compound & case & functional & remark & I$_{IR}$ per cell (in-plane, x + y) [km/mol] \\
\hline
amorphous SiO$_2$ with 2.1 OSiMe3/nm² and 2.1 OH/nm² & band of the umbrella of CH3 bonded to Si (9 modes per cell), 1.5 nm² cell & PBEsol & not checked against measurements; one small patch, and a learned potential made the glass; rough, from few k-points & 340 \\
otherwise hydrogen-saturated 2×1 silicon (001) surface & band of the Si-H stretch of SiH2 bonded to two Si (the lower in wavenumber of 2 such; one mode per cell) at the reacting site before the step Cl* + H* → HCl(g) (with one atom from each of two neighbouring top atoms that aren't dimerised (SiH-Cl and SiH-H); each site atom also has an outer H), 2.4 nm² cell & PBEsol & not checked against measurements; rough, from few k-points & 150 \\